Q: What does PBEsol on HSE06 geometries give for interstitial O (charge -2; 1.8 Å into the amorphous InGaZnO4 from the interface; nearest its centre are O at 0.0 Å, Zn at 1.9 Å and Ga at 1.9 Å) in a stack of a-SiO₂/a-InGaZnO₄ stack (remark: atoms' shifts narrowly missed their lab check; one small model of the interface; includes a wider rearrangement of the stack)?
A: The initial-state Zn 2p binding-energy shift caused by the defect (one atom 3.4 Å from the defect's centre) is -0.42 eV, the initial-state O 1s binding-energy shift caused by the defect (one atom 3.4 Å from the defect's centre, the lower in value of 2 sorts there) is -0.25 eV, the initial-state O 1s binding-energy shift caused by the defect (one atom 3.4 Å from the defect's centre, the higher in value of 2 sorts there) is 0.03 eV and the initial-state Si 2p binding-energy shift caused by the defect (one atom 3.5 Å from the defect's centre) is -0.46 eV.

Q: What does transition-state theory on rev-vdW-DF2//r2SCAN+rVV10 give for the reaction O-Ti(OiPr)3* + H2O → O-Ti(OH)(OiPr)2* + iPrOH (co-reactant's ligand exchange; following O-H* + Ti(OiPr)4 → O-Ti(OiPr)3* + iPrOH; the grafted Ti is bonded to two O and one OH of the surface) on amorphous Ta₂O₅ with a surface OH concentration of 4.7 per nm² (1.27 nm² simulation cell) (remark: r2SCAN+rVV10 missed its lab check on barriers; one patch of a glass that a learned potential made; the barrier may be largely the molecule's release from another site; the products lie above the transition state)?
A: The log10 of the rate constant of crossing the barrier in s⁻¹ (from the adsorbed state, 300 °C) is 6.6 and the log10 of the rate constant of crossing the barrier in s⁻¹ (from the adsorbed state, 400 °C) is 7.4.

Q: What does DLPNO-CCSD(T)/CBS//B3LYP-D4 plus ωB97M-V/SMD solvation give for the aqueous reaction H2O2 + Si(OH)3(NHSi(OH)3) → Si(OH)3(NH2) + Si(OH)3(OOH) (undissociated molecules at 1 mol/L in pure water, no explicit solvent) (remark: checked against only a few measurements)?
A: The Gibbs energy of reaction at 25 °C is -17.5 kJ/mol.

Q: What does rev-vdW-DF2//r2SCAN+rVV10 give for the etch step *GaBr + HBr(g) → *GaBr-Br + H (on 1 As), where Br is shared with Ga (HBr splitting its H-Br bond; once the site has reacted with 1 HBr) on bare (110)-oriented In₀.₅Ga₀.₅As substrate (lateral cell size: 1.46 nm²) (remark: not checked against measurements; a barrierless path may exist; a higher saddle may lie on the way; the alloy is an ordered stand-in; the molecule first splits at other atoms; the saddle covers only a later part of the step)?
A: The activation barrier (from the start of the path) is 0.78 eV and the transition-state energy (relative to the separated reactants) is -0.50 eV.

Q: What does HSE06+D3(BJ)//r2SCAN+rVV10 give for a 2-atom Re cluster on monolayer 1T-PtSe2 (unreacted with the surface) (remark: the same calculation in r2SCAN+rVV10 missed its lab check; rests on an intact structure that is metastable against reacting with the surface; the program warned about an electronic state)?
A: The energy of the heaped or upright form less the flat-lying form is -0.50 eV.

Q: What does r2SCAN with HSE06 band edges give for a substitutional Re impurity at the In site in indium aluminum phosphide (InAl₃P₄) in P-43m, no. 215 (ordered alloy, at the chemical-potential limit that minimizes the defect formation energy, μ_Re = -0.13 eV and μ_In = -0.1 eV referenced to the elements) (remark: not checked against measurements)?
A: The formation energy with Fermi level at valence band top (charge +3) is 1.98 eV, the formation energy with Fermi level at valence band top (charge +2) is 1.34 eV, the formation energy with Fermi level at valence band top (charge +1) is 1.76 eV, the formation energy with Fermi level at valence band top (charge 0) is 2.72 eV, the formation energy with Fermi level at valence band top (charge -1) is 4.92 eV and the formation energy with Fermi level at valence band top (charge -2) is 7.71 eV.

Q: What does r2SCAN+rVV10 give for XeF₂/Cu(100), clean surface (coverage 0.99 per nm², reacted: split into Xe (on Cu) and 2 × F (on Cu), 2 Xe-F bonds opened)?
A: The shortest bond from adsorbate Xe to surface Cu is 3.10 Å and the shortest bond from adsorbate F to surface Cu is 1.94 Å.

Task: estimate the DFT (r2SCAN) result for H_i near the HfO₂/InAs(001) interface with In termination (6.2 Å into the InAs from interface 1, the upper cation-terminated (001) face of InAs against HfO2, bonded to 1 As at charge +1, bonded to 1 In at charge -1) (remark: one site in one model; one charge is only metastable; its depth differs with its charge; the same calculation in HSE06 missed its lab check).
Answer: transition level above valence band of InAs (+1/-1) 0.64 eV and transition level above valence band of InAs (0/-1) 0.36 eV

Q: What does harmonic transition-state theory on optB88-vdW//rev-vdW-DF2 give for the CoH(PF₃)₄* → CoH(PF₃)₃* + PF₃* step on Si-terminated CoSi₂(111) already holding 2.7 N(CH₃)₂* per nm² (periodic surface cell of 1.49 square nanometres) (remark: the same calculation in rev-vdW-DF2 missed its lab check on clean surfaces' barriers; may be too fast, as any rise to the separated fragments isn't counted)?
A: The log10 of the forward rate constant in s⁻¹ (200 °C) is 1.2, the log10 of the forward rate constant in s⁻¹ (300 °C) is 3.3, the log10 of the forward rate constant in s⁻¹ (400 °C) is 4.8 and the log10 of the reaction probability per collision from the gas (300 °C, if the layer doesn't block it) is -4.6.

Task: estimate the PBEsol on r2SCAN+rVV10 geometries result for a substrate-free ZrO₂ film 6 cation layers thick, cut parallel to the (-111) plane of the monoclinic P21/c crystal (with 2 H2O taken up on each face, doped with 1 Al for Zr and 1 interstitial H per 44 Å² cell, dopants in the outermost cation layer) (remark: not checked against measurements; sensitive to the arrangement of H).
Answer: change on doping in the vacuum-level step (face near the dopants minus far face) -0.43 eV

Q: What does PBEsol ΔSCF on r2SCAN geometries give for the complex formed by a substitutional Al impurity at the Hf site and a substitutional Y impurity at the Zr site in hafnium zirconium oxide (HfZrO₄) in Pc, no. 7 (polar orthorhombic phase, Hf and Zr in alternate (001) planes, charge -2, atom: Y with 8 O at 2.13 to 3.04 Å, part of the defect) (remark: such values missed their lab check, which had only other elements)?
A: The core-level Y 3d binding-energy shift (relative to Y on Hf's site at charge -1) is -0.04 eV.

Task: estimate the r2SCAN+rVV10 result for the reaction AsH2* → AsH* + H* (decomposition of an adsorbed fragment; the group's H moves to a surface P atom that is three or more bonds from its site) at two bonded surface atoms (In-AsH2 and P-H) on otherwise bare InP(110) (1.47 nm² simulation cell) (remark: this method missed its lab check on barriers).
Answer: activation barrier 1.15 eV and reverse barrier 0.57 eV

Q: What does hybrid DFT (HSE06) give for gallium adatom on a free-standing trigonal-prismatic (2H) MoTe₂ monolayer (remark: not checked against measurements)?
A: The binding energy of the free neutral atom to the sheet (positive if bound) is 1.21 eV.

Task: estimate the r2SCAN ΔSCF on r2SCAN+rVV10 geometries result for a surface Al atom (bonded to F and 3 N; 1.7 Å below the adsorbate-free surface's top heavy atom) beside intact adsorbed SiH4 on AlN(0001), with three F for every four top Al atoms (coverage 1.00 per nm²) (remark: its lab check passed, but had no case like this; the slab has an unscreened polarization field; the slab's own field lowers the top's lines by roughly 0.55 eV against the substrate's; its calibration, in a metal, may not carry over; a bond of the surface opens).
Answer: core-level Al 2p3/2 binding energy (from the vacuum level of the adsorbate-free surface, calibrated to one measured line) 79.73 eV

Q: What does r2SCAN+rVV10 give for the band of the O-H stretch of weakly hydrogen-bonded OH bonded to Si (one mode per cell) on amorphous Si₂N₂O with 1.7 NH₂/nm², 3.4 OH/nm² and 3.4 NH/nm² (slab model with a cell area of 1.2 nm²) (remark: not checked against measurements; one small patch, and a learned potential made the glass)?
A: The infrared intensity (per cell, field normal to the surface) is 15 km/mol.

Task: estimate the HSE06-D3(BJ)//r2SCAN+rVV10 result for the reaction O-H* + Ta(NtBu)(NEt2)3 → O-Ta(NtBu)(NEt2)2* + HNEt2 (first ligand exchange) on amorphous HfO₂ with a surface OH concentration of 6.7 per nm² (1.19 nm² simulation cell) (remark: not checked against measurements; one patch of a glass that a learned potential made; other bonds change too).
Answer: reaction energy (from the separated reactants to the separated products) -2.03 eV, reaction energy (from the separated reactants to the adsorbed products, before desorption) -2.67 eV and desorption energy of the gaseous product 0.64 eV

Task: estimate the HISS + one-dimensional multiphonon theory with HSE06 coupling result for the complex formed by a substitutional vanadium impurity at the Si site and a C vacancy in 4H-SiC in P6₃mc, no. 186 (C_h plus Si_h, net spin 1 μB at charge +2, 2 μB at charge +1, metastable at charge +2) (remark: such values missed their lab check badly, and real capture can be far faster).
Answer: direct multiphonon capture cross-section at 300 K (hole capture at charge +1) 6.1e-18 cm²

Q: What does r2SCAN-D4//ωB97X-D3(BJ) give for the gas-phase ligand exchange Rh(acac)(cod) + Al(CH3)2Cl → Rh(cod)Cl + Al(acac)(CH3)2 (acac: acetylacetonate, cod: 1,5-cyclooctadiene) (remark: not checked against measurements)?
A: The reaction enthalpy at 298 K is -41.2 kJ/mol.

Q: What does DFT (r2SCAN) give for diffusion of nitrogen in bulk ruthenium (remark: this method missed its lab check)?
A: The activation energy including any defect formation is 1.01 eV.

Q: What does DFT (r2SCAN) give for an O atom (bonded to 4 In; 2.94 Å from the defect) at an O vacancy (charge +2; the missing O was bonded to 2 In and 2 Zn; nearest metals Zn at 2.1 Å, In at 2.2 Å, In at 2.6 Å, Zn at 2.8 Å and Zn at 3.1 Å) in amorphous phase of In-Ga-Zn-O with 5:1:6 cation stoichiometry (remark: not checked against measurements; a learned potential made the glass; without the cell's charged background, about 0.2 eV higher per unit of positive charge; with the core hole its sign may differ)?
A: The initial-state O 1s binding-energy shift (relative to its element's mean in the defect-free film) is 0.62 eV and the initial-state O 1s binding-energy shift (relative to the same atom without the defect) is 0.46 eV.

Q: What does hybrid DFT (HSE06) give for P on N's site next to interstitial N in wurtzite GaN in P63mc (charge 0, spin 1/2, about Cs symmetry, nucleus: N with 4 Ga at 1.91 to 1.96 Å, 3.03 Å from the atom with the most spin, mean of 2 alike)?
A: The isotropic ¹⁴N hyperfine coupling a is 9.50 MHz, the axial ¹⁴N hyperfine coupling b (A∥ = a + 2b) is 1.21 MHz, the quadrupole coupling eQVzz/h of ¹⁴N is -1.11 MHz, the field-gradient asymmetry η is 0.60, the net spin on the atom (in its Voronoi cell) is 0.026 electrons and the net s spin on the atom (in its PAW sphere) is 0.003 electrons.

Task: estimate the harmonic transition-state theory on r2SCAN+rVV10//rev-vdW-DF2 result for MoO₂Cl₂(ads) → MoOCl₂(ads) + O(ads) on Si-terminated Mo₃Si(110), N(CH₃)₂-precovered at 3.7 nm⁻² (periodic surface cell of 1.35 square nanometres) (remark: the same calculation in rev-vdW-DF2 missed its lab check on clean surfaces' barriers; the layer rearranges into a higher form than its reference, and a lower one may exist; the search may have missed a lower arrangement of the layer; may be too fast, as any rise to the separated fragments isn't counted).
Answer: log10 of the forward rate constant in s⁻¹ (200 °C) 6.2, log10 of the forward rate constant in s⁻¹ (300 °C) 7.4, log10 of the forward rate constant in s⁻¹ (400 °C) 8.3 and log10 of the reaction probability per collision from the gas (300 °C, if the layer doesn't block it) 0.0

Q: What does hybrid DFT (HSE06) give for a substitutional Li impurity at the Zn site in zinc-blende ZnS?
A: The distance from the Li atom to its nearest neighbour, S (charge +1) is 2.24 Å, the displacement of the Li atom from the lattice site (charge +1) is 0.57 Å, the distance from the Li atom to its nearest neighbour, S (charge -1) is 2.33 Å and the displacement of the Li atom from the lattice site (charge -1) is 0.04 Å.

Q: What does LAK on r2SCAN geometries give for an O atom (bonded to 3 Ga; 2.63 Å from the defect) at an O vacancy with one H 2.4 Å away (charge -1; as H on metal; the missing O was bonded to 1 In and 2 Ga; the metals nearest to the vacant site are Ga at 1.3 Å, In at 1.9 Å, Ga at 2.2 Å, Ga at 3.6 Å and In at 3.6 Å) in amorphous In-Ga oxide (In:Ga = 1:1) (remark: such values missed their lab check; a learned potential made the glass; metals trap two of the electrons, and in HSE06 such forms are almost never as stable as charge +1; the sign means little, as η is near 1)?
A: The quadrupole coupling C_Q of ¹⁷O is 5.03 MHz.